Within DFT-PBEsol, substitutional In on the Ga site (next to 1 N) in Ga7AlN5As3 (P3m1, #156) (1 in 14) is found to have a substitution energy of 1.74 eV.

Within DFT-r2SCAN, substitutional As on the S site (site 2 of 4) in Cd8S4SeTe3 (Pm, #6) (1 in 8) is found to have a substitution energy of 1.99 eV.